Computed values

compound, system, functional, remark, result
"distorted, bare (100) slab of cubic TaN", "surface Ta atom (bonded to H and 5 N; 0.5 Å below the adsorbate-free surface's top heavy atom; one of 3 alike) beside reacted trisilylamine (split into SiH2 (on N and Ta), 3 × H (on Ta) and H4NSi2 (on N and Ta)), at a coverage of 0.65/nm²", RPBE ΔSCF on r2SCAN+rVV10 geometries, "its lab check passed, but had no case like this; the thin slab distorts; the surface is metastable, as it has a lower form; the slab is probably too thin, so it may be 0.4 eV off; other products may be lower", Ta 4f7/2 BE shift from the substrate signal -0.42 eV
"OH-terminated m-HfO2(-111) (terminal OH: 2.3 nm⁻², bridging OH: 2.3 nm⁻²)", "Ta atom (in Cl4Ta; bonded to 4 Cl, and to 2 O of the surface) of the adsorbed product of the step O-H* + TaCl5 → O-TaCl4* + HCl, at a coverage of 0.76/nm²", HSE06 ΔSCF on r2SCAN+rVV10 geometries, not checked against measurements; the product may have lower forms; less sure for a transition metal in a compound, Ta 4f7/2 CLS relative to Ta coordinated to 5 Cl in an isolated TaCl5 molecule -2.27 eV
bare C54-TiSi2(001), "Ta atom (in C12H29N3Ta; bonded to 3 N, and to 2 Si and Ti of the surface) of reacted Ta(NtBu)(NEt2)3 (split into C12H29N3Ta (on Si and Ti) and C4H10N (on Si and Ti)), coverage 0.64 per nm²", RPBE ΔSCF on r2SCAN+rVV10 geometries, "not checked against measurements; the thin slab distorts; the surface is metastable, as it has a lower form; other products may be lower; less sure for a transition metal in a compound", "core-level Ta 4f7/2 binding-energy shift (relative to Ta bonded to 4 N in gaseous Ta(NtBu)(NEt2)3, after adding the adsorbate-free surface's work function) -1.65 eV"
adsorbate-free Ru (0001) facet, "Ta atom (in Cl4Ta; bonded to 4 Cl, and to 2 Ru of the surface) of the adsorbed product of the step TaCl5 → TaCl4* + Cl*, at a coverage of 0.99/nm²", r2SCAN ΔSCF on r2SCAN+rVV10 geometries, not checked against measurements; the product may have lower forms; less sure for a transition metal in a compound, "Ta 4f7/2 binding energy shift relative to Ta bonded to 5 Cl in gas-phase TaCl5, with the work function of the adsorbate-free surface added -4.63 eV; initial-state Ta 4f7/2 CLS vs Ta bonded to 5 Cl in TaCl5(g), after adding Φ of the adsorbate-free surface -1.56 eV; Ta 4f7/2 binding-energy shift due to final-state effects, relative to tantalum bonded to 5 chlorine atoms in gaseous TaCl5, after adding the work function of the surface without adsorbates -3.07 eV"
H-terminated Si(100)-(2×1) (one H per dimer atom), "Ta atom (bonded to H and 5 Cl) of intact adsorbed TaCl5, at a coverage of 0.85/nm²", PBEsol ΔSCF on r2SCAN+rVV10 geometries, "not checked against measurements; less sure, as electrons probably drifted into a level that the hole pulls down; less sure for a transition metal in a compound", Ta 4f7/2 CLS relative to Ta coordinated to 5 Cl in an isolated TaCl5 molecule -2.28 eV
clean (110) surface of NiAl, "Ta atom (bonded to 5 Cl, and to Ni of the surface) of intact adsorbed TaCl5, at a coverage of 1.08/nm²", RPBE ΔSCF on r2SCAN+rVV10 geometries, not checked against measurements; less sure for a transition metal in a compound, "Ta 4f7/2 binding energy shift relative to Ta bonded to 5 Cl in gas-phase TaCl5, with the work function of the adsorbate-free surface added -4.33 eV"
a-Al2O3 (7.2 F/nm²), "Ta atom (bonded to 5 Cl, and to O of the surface) of intact adsorbed TaCl5, at a coverage of 0.90/nm²", HSE06 ΔSCF on r2SCAN+rVV10 geometries, "not checked against measurements; one small patch, and a learned potential made the glass; the surface is metastable, as it has a lower form; a bond of the surface opens; less sure for a transition metal in a compound", Ta 4f7/2 CLS relative to Ta coordinated to 5 Cl in an isolated TaCl5 molecule -0.51 eV
"O-covered Ir(111) (0.25 ML, fcc sites, 2×2)", "Ta atom (in Cl4Ta; bonded to 4 Cl, and to O and 2 Ir of the surface) of reacted TaCl5 (split into Cl4Ta (on Ir and O) and Cl (on Ir)), at a coverage of 0.98/nm²", r2SCAN ΔSCF on r2SCAN+rVV10 geometries, not checked against measurements; other products may be lower; less sure for a transition metal in a compound, "Ta 4f7/2 binding energy shift relative to Ta bonded to 5 Cl in gas-phase TaCl5, with the work function of the adsorbate-free surface added -3.75 eV; initial-state Ta 4f7/2 CLS vs Ta bonded to 5 Cl in TaCl5(g), after adding Φ of the adsorbate-free surface -1.07 eV; Ta 4f7/2 binding-energy shift due to final-state effects, relative to tantalum bonded to 5 chlorine atoms in gaseous TaCl5, after adding the work function of the surface without adsorbates -2.68 eV"
a-InGaZnO4 (6.9 OH/nm²), "Ta atom (in C10H31N5Ta; bonded to 5 N, and to O of the surface) of reacted Ta(NMe2)5 (turned into C10H31N5Ta (with H from the slab, on Ga and O)), at a coverage of 0.86/nm²", PBEsol ΔSCF on r2SCAN+rVV10 geometries, "not checked against measurements; one small patch, and a learned potential made the glass; the surface is metastable, as it has a lower form; other products may be lower; less sure for a transition metal in a compound", core-level Ta 4f7/2 binding-energy shift (relative to Ta bonded to 5 N in gaseous Ta(NMe2)5) 0.57 eV
bare Mo(110), "Ta atom (in C8H24N4Ta; bonded to 4 N, and to 2 Mo of the surface) of reacted Ta(NMe2)5 (split into C8H24N4Ta (on Mo) and C2H6N (on Mo)), coverage 0.89 per nm²", r2SCAN ΔSCF on r2SCAN+rVV10 geometries, not checked against measurements; other products may be lower; less sure for a transition metal in a compound, "core-level Ta 4f7/2 binding-energy shift (relative to Ta bonded to 5 N in gaseous Ta(NMe2)5, after adding the adsorbate-free surface's work function) -1.09 eV; initial-state part of the Ta 4f7/2 shift (relative to Ta bonded to 5 N in gaseous Ta(NMe2)5, after adding the adsorbate-free surface's work function) 1.56 eV; final-state (screening) part of the Ta 4f7/2 shift (relative to Ta bonded to 5 N in gaseous Ta(NMe2)5, after adding the adsorbate-free surface's work function) -2.65 eV"
clean Si-Co-Si trilayer-terminated CoSi2(111), "Ta atom (in C8H24N4Ta; bonded to 4 N, and to Co and Si of the surface) of reacted Ta(NMe2)5 (split into C8H24N4Ta (on Co and Si) and C2H6N (on Si)), at a coverage of 0.91/nm²", PBEsol ΔSCF on r2SCAN+rVV10 geometries, not checked against measurements; other products may be lower; less sure for a transition metal in a compound, "core-level Ta 4f7/2 binding-energy shift (relative to Ta bonded to 5 N in gaseous Ta(NMe2)5, after adding the adsorbate-free surface's work function) 0.18 eV"
α-cristobalite SiO2(101) surface with 4.9 single silanol groups per nm², "Ta atom (in Cl3HOTa; bonded to O and 3 Cl, and to 2 O of the surface) of the adsorbed product of the step O-TaCl4* + H2O → O-TaCl3(OH)* + HCl (earlier: TaCl5 binds at O-H and loses Cl as HCl), at a coverage of 0.61/nm²", HSE06 ΔSCF on r2SCAN+rVV10 geometries, not checked against measurements; the product may have lower forms; less sure for a transition metal in a compound, Ta 4f7/2 CLS relative to Ta coordinated to 5 Cl in an isolated TaCl5 molecule -0.54 eV
clean (100) surface of TiN, "Ta atom (bonded to 5 N, and to N of the surface) of intact adsorbed Ta(NMe2)5, at a coverage of 0.86/nm²", r2SCAN ΔSCF on r2SCAN+rVV10 geometries, not checked against measurements; less sure for a transition metal in a compound, "core-level Ta 4f7/2 binding-energy shift (relative to Ta bonded to 5 N in gaseous Ta(NMe2)5, after adding the adsorbate-free surface's work function) -2.23 eV; initial-state part of the Ta 4f7/2 shift (relative to Ta bonded to 5 N in gaseous Ta(NMe2)5, after adding the adsorbate-free surface's work function) 0.67 eV; final-state (screening) part of the Ta 4f7/2 shift (relative to Ta bonded to 5 N in gaseous Ta(NMe2)5, after adding the adsorbate-free surface's work function) -2.90 eV"
β-Si3N4(0001) with 6.0 NH2 and 6.0 NH per nm², "Ta atom (in C6H20N4Ta; bonded to 4 N, and to N of the surface) of the adsorbed product of the step N-Ta(NMe2)4* + NH3 → N-Ta(NH2)(NMe2)3* + HNMe2 (earlier: Ta(NMe2)5 binds at N-H and loses NMe2 as HNMe2), coverage 0.67 per nm²", HSE06 ΔSCF on r2SCAN+rVV10 geometries, not checked against measurements; the product may have lower forms; less sure for a transition metal in a compound, core-level Ta 4f7/2 binding-energy shift (relative to Ta bonded to 5 N in gaseous Ta(NMe2)5) -0.69 eV
clean (110) surface of RuAl, "Ta atom (bonded to 5 Cl, and to Al of the surface) of intact adsorbed TaCl5, at a coverage of 1.00/nm²", r2SCAN ΔSCF on r2SCAN+rVV10 geometries, "not checked against measurements; at best metastable, as a reacted form is lower; less sure for a transition metal in a compound", "Ta 4f7/2 binding energy shift relative to Ta bonded to 5 Cl in gas-phase TaCl5, with the work function of the adsorbate-free surface added -4.61 eV; initial-state Ta 4f7/2 CLS vs Ta bonded to 5 Cl in TaCl5(g), after adding Φ of the adsorbate-free surface -1.39 eV; Ta 4f7/2 binding-energy shift due to final-state effects, relative to tantalum bonded to 5 chlorine atoms in gaseous TaCl5, after adding the work function of the surface without adsorbates -3.22 eV"
"clean NiSi(010) (Pnma setting, b the shortest axis)", "Ta atom (in Cl3Ta; bonded to 3 Cl, and to Si and 2 Ni of the surface) of reacted TaCl5 (split into Cl3Ta (on Ni and Si) and 2 × Cl (on Si)), at a coverage of 0.89/nm²", PBEsol ΔSCF on r2SCAN+rVV10 geometries, "not checked against measurements; the thin slab distorts; the surface is metastable, as it has a lower form; other products may be lower; less sure for a transition metal in a compound", "Ta 4f7/2 binding energy shift relative to Ta bonded to 5 Cl in gas-phase TaCl5, with the work function of the adsorbate-free surface added -4.44 eV"